{"formula": "Gd2HgS4", "sg": "Fd-3m", "xc": "r²SCAN", "ρ_calc [g/cc]": 5.82, "energy relative to competing phases [meV/atom]": 37, "cohesive energy [eV/atom]": 4.61}
{"formula": "BiInTe", "sg": "Pnma", "xc": "r²SCAN", "ρ_calc [g/cc]": 6.90, "energy relative to competing phases [meV/atom]": -7, "cohesive energy [eV/atom]": 2.64}
{"formula": "MgSO4", "sg": "Cmcm", "xc": "r²SCAN+rVV10", "ρ_calc [g/cc]": 3.09, "energy relative to competing phases [meV/atom]": -92, "cohesive energy [eV/atom]": 4.87, "experiment": "density 2.93 g/cm³; MgSO4 (phase not stated): cohesive energy 2708.1 kJ/mol (enthalpy of atomisation at 298 K)"}
{"formula": "Ba3MnO5", "sg": "I4/mcm", "xc": "r²SCAN+U", "ρ_calc [g/cc]": 5.83, "energy relative to competing phases [meV/atom]": 52}
{"formula": "LaIrO4", "sg": "P21/c", "xc": "r²SCAN", "ρ_calc [g/cc]": 8.22, "energy relative to competing phases [meV/atom]": 60, "cohesive energy [eV/atom]": 5.77}
{"formula": "Sc2OSe2", "sg": "P21/c", "xc": "r²SCAN", "ρ_calc [g/cc]": 4.59, "energy relative to competing phases [meV/atom]": 78, "cohesive energy [eV/atom]": 5.71}
{"formula": "Y2Pd3Sn5", "sg": "Cmc21", "xc": "r²SCAN", "ρ_calc [g/cc]": 8.23, "energy relative to competing phases [meV/atom]": 11, "cohesive energy [eV/atom]": 4.35, "Fermi-level density of states [per eV per atom]": 0.43}
{"formula": "ZnGaSnSb3", "sg": "I-42d", "xc": "r²SCAN", "ρ_calc [g/cc]": 5.59, "energy relative to competing phases [meV/atom]": 3, "cohesive energy [eV/atom]": 2.67}
{"formula": "double perovskite Ba2YbTaO6", "xc": "r²SCAN", "ρ_calc [g/cc]": 8.12, "energy relative to competing phases [meV/atom]": -91, "cohesive energy [eV/atom]": 6.49}
{"formula": "La5ZnI4", "sg": "I4/m", "xc": "r²SCAN+rVV10", "ρ_calc [g/cc]": 6.33, "energy relative to competing phases [meV/atom]": 69, "cohesive energy [eV/atom]": 3.90, "Fermi-level density of states [per eV per atom]": 0.71}
{"formula": "TiTa2C3", "sg": "Immm", "xc": "r²SCAN", "ρ_calc [g/cc]": 11.42, "energy relative to competing phases [meV/atom]": -3, "cohesive energy [eV/atom]": 8.09, "Fermi-level density of states [per eV per atom]": 0.29}
{"formula": "KLiBaZnF6", "sg": "F-43m", "xc": "r²SCAN", "ρ_calc [g/cc]": 4.63, "energy relative to competing phases [meV/atom]": -1, "cohesive energy [eV/atom]": 4.44}
{"formula": "8H-Ba2CrTaO6", "xc": "r²SCAN+U", "ρ_calc [g/cc]": 7.43, "energy relative to competing phases [meV/atom]": -68}
{"formula": "Sr2CuO3Cl", "sg": "P4/nmm", "xc": "r²SCAN+U+rVV10", "ρ_calc [g/cc]": 5.01, "energy relative to competing phases [meV/atom]": 32}
{"formula": "AgMnInTe3", "sg": "I-42d", "xc": "r²SCAN", "ρ_calc [g/cc]": 5.52, "energy relative to competing phases [meV/atom]": 8, "cohesive energy [eV/atom]": 2.99}
{"formula": "monoclinic wolframite-type copper tungstate", "xc": "r²SCAN+U", "ρ_calc [g/cc]": 7.90, "energy relative to competing phases [meV/atom]": 11, "experiment": "CuWO4 (distorted wolframite, P-1): density 7.79 g/cm³ (single crystal, X-ray density, X-ray diffraction)"}